compound & space group & system & theory & result \\
\hline
BaPtSi & P21/c & - & r²SCAN & EFG V_zz (Pt) 37.6 ×10²¹ V/m²; asymmetry parameter of the electric field gradient at Pt 0.26 \\
PrAuBi2 & P4/nmm & - & r2SCAN+rVV10 & EFG V_zz (Au) -3.34 ×10²¹ V/m²; asymmetry parameter of the electric field gradient at Au 0.00; Au quadrupolar coupling constant C_Q (absolute value) 44.1 MHz; highest nuclear quadrupole resonance frequency of gold 22.1 MHz \\
V2Pd2Pt & Cmmm & - & r²SCAN & EFG V_zz (Pt) -0.32 ×10²¹ V/m²; asymmetry parameter of the electric field gradient at Pt 0.27 \\
NiAuSn4 & P21/c & - & r²SCAN & EFG V_zz (Au) 22.6 ×10²¹ V/m²; asymmetry parameter of the electric field gradient at Au 0.39 \\
Gd2HgPb3 & Cmmm & - & r²SCAN & EFG V_zz (Hg) -12.4 ×10²¹ V/m²; asymmetry parameter of the electric field gradient at Hg 0.77 \\
Mn5Pd6Au & Immm & - & r²SCAN & EFG V_zz (Au) -8.28 ×10²¹ V/m²; asymmetry parameter of the electric field gradient at Au 0.16; Au quadrupolar coupling constant C_Q (absolute value) 110 MHz; highest nuclear quadrupole resonance frequency of gold 55.0 MHz \\
Ba2IrSnN & P4/mmm & - & r2SCAN+rVV10 & EFG V_zz (Ir) -62.8 ×10²¹ V/m²; asymmetry parameter of the electric field gradient at Ir 0.00 \\
Mg2RuIrSn4 & Amm2 & - & r²SCAN & EFG V_zz (Ir) -8.15 ×10²¹ V/m²; asymmetry parameter of the electric field gradient at Ir 0.19 \\
Ag2BiAuCl6 & P1 & - & r2SCAN+rVV10 & EFG V_zz (Au) -33.0 ×10²¹ V/m²; asymmetry parameter of the electric field gradient at Au 0.36 \\
Mg6Ir & Cmcm & - & r²SCAN & EFG V_zz (Ir) 6.01 ×10²¹ V/m²; asymmetry parameter of the electric field gradient at Ir 0.63; Ir quadrupolar coupling constant C_Q (absolute value) 119 MHz; highest nuclear quadrupole resonance frequency of iridium 63.1 MHz \\
C14H10Br2HgN4S2 & C2/c & - & r2SCAN+rVV10 & EFG V_zz (Hg) -26.9 ×10²¹ V/m²; asymmetry parameter of the electric field gradient at Hg 0.10; Hg quadrupolar coupling constant C_Q (absolute value) 251 MHz; highest nuclear quadrupole resonance frequency of mercury 126 MHz \\
Sc3Pd2Pt & P-3m1 & - & r²SCAN & EFG V_zz (Pt) 0.54 ×10²¹ V/m²; asymmetry parameter of the electric field gradient at Pt 0.00 \\
SrAu2P & I-4m2 & - & r²SCAN & EFG V_zz (Au) 45.9 ×10²¹ V/m²; asymmetry parameter of the electric field gradient at Au 0.56 \\
CrRu2Ir & P4/mmm & - & r²SCAN & EFG V_zz (Ir) -6.00 ×10²¹ V/m²; asymmetry parameter of the electric field gradient at Ir 0.00; Ir quadrupolar coupling constant C_Q (absolute value) 118 MHz; highest nuclear quadrupole resonance frequency of iridium 59.2 MHz \\
NaAg2AuCl8 & P2/m & - & r2SCAN+rVV10 & EFG V_zz (Au) -8.81 ×10²¹ V/m²; asymmetry parameter of the electric field gradient at Au 0.28; Au quadrupolar coupling constant C_Q (absolute value) 117 MHz; highest nuclear quadrupole resonance frequency of gold 59.0 MHz \\
Ca3Ir4Ge4 & I-43m & - & r²SCAN & EFG V_zz (Ir) -6.58 ×10²¹ V/m²; asymmetry parameter of the electric field gradient at Ir 0.00 \\
La3RhIrPdSn3 & P-6 & - & r²SCAN & EFG V_zz (Ir) 47.1 ×10²¹ V/m²; asymmetry parameter of the electric field gradient at Ir 0.00; Ir quadrupolar coupling constant C_Q (absolute value) 929 MHz; highest nuclear quadrupole resonance frequency of iridium 464 MHz \\
IrSnP & P21/c & - & r²SCAN & EFG V_zz (Ir) -3.32 ×10²¹ V/m²; asymmetry parameter of the electric field gradient at Ir 0.69; Ir quadrupolar coupling constant C_Q (absolute value) 65.5 MHz; highest nuclear quadrupole resonance frequency of iridium 35.3 MHz \\
LaAuGa & Imm2 & - & r²SCAN & EFG V_zz (Au) 47.6 ×10²¹ V/m²; asymmetry parameter of the electric field gradient at Au 0.11; Au quadrupolar coupling constant C_Q (absolute value) 629 MHz; highest nuclear quadrupole resonance frequency of gold 315 MHz \\
CsPt2B2 & C2/m & - & r²SCAN & EFG V_zz (Pt) 51.1 ×10²¹ V/m²; asymmetry parameter of the electric field gradient at Pt 0.05 \\
SrHgZn2F8 & I-4 & - & r²SCAN & EFG V_zz (Hg) -1.38 ×10²¹ V/m²; asymmetry parameter of the electric field gradient at Hg 0.00 \\
C15H10Br2ClHgN3O & P-1 & - & r2SCAN+rVV10 & EFG V_zz (Hg) -45.8 ×10²¹ V/m²; asymmetry parameter of the electric field gradient at Hg 0.71; Hg quadrupolar coupling constant C_Q (absolute value) 429 MHz; highest nuclear quadrupole resonance frequency of mercury 232 MHz; asymmetry parameter of the electric field gradient at O 0.15 \\
Li2MgIr & P-43m & - & r²SCAN & EFG V_zz (Ir) 0.64 ×10²¹ V/m²; asymmetry parameter of the electric field gradient at Ir 0.00; Ir quadrupolar coupling constant C_Q (absolute value) 12.6 MHz; highest nuclear quadrupole resonance frequency of iridium 6.28 MHz \\
TiNb5Pt2 & P-4m2 & - & r²SCAN & EFG V_zz (Pt) -1.78 ×10²¹ V/m²; asymmetry parameter of the electric field gradient at Pt 0.37 \\
Ca2Pt2Ge & Fdd2 & - & r²SCAN & EFG V_zz (Pt) 32.0 ×10²¹ V/m²; asymmetry parameter of the electric field gradient at Pt 0.81 \\
PtCu2Au & Pmmm & - & r²SCAN & EFG V_zz (Au) 13.0 ×10²¹ V/m²; asymmetry parameter of the electric field gradient at Au 0.90; Au quadrupolar coupling constant C_Q (absolute value) 171 MHz; highest nuclear quadrupole resonance frequency of gold 96.6 MHz \\
MgFeIrO6 & P-31c & - & r2SCAN+U & EFG V_zz (Ir) 13.0 ×10²¹ V/m²; asymmetry parameter of the electric field gradient at Ir 0.00; Ir quadrupolar coupling constant C_Q (absolute value) 256 MHz; highest nuclear quadrupole resonance frequency of iridium 128 MHz \\
PtGaSi & P4/nmm & - & r²SCAN & EFG V_zz (Pt) -2.10 ×10²¹ V/m²; asymmetry parameter of the electric field gradient at Pt 0.00 \\
Ca2MnIr3 & R-3m & 193Ir Mössbauer spectrum & r²SCAN & EFG V_zz (Ir) -23.9 ×10²¹ V/m² \\
BaLa2IrO6(O2) & P2/m & - & r²SCAN & EFG V_zz (Ir) 6.07 ×10²¹ V/m²; asymmetry parameter of the electric field gradient at Ir 0.10; Ir quadrupolar coupling constant C_Q (absolute value) 120 MHz; highest nuclear quadrupole resonance frequency of iridium 59.9 MHz \\
La2FeAuN & P4/mmm & - & r²SCAN & EFG V_zz (Au) 10.0 ×10²¹ V/m²; asymmetry parameter of the electric field gradient at Au 0.12; Au quadrupolar coupling constant C_Q (absolute value) 132 MHz; highest nuclear quadrupole resonance frequency of gold 66.4 MHz \\
TiFeIr2 & P4/mmm & - & r²SCAN & EFG V_zz (Ir) 16.7 ×10²¹ V/m²; asymmetry parameter of the electric field gradient at Ir 0.47; Ir quadrupolar coupling constant C_Q (absolute value) 329 MHz; highest nuclear quadrupole resonance frequency of iridium 170 MHz \\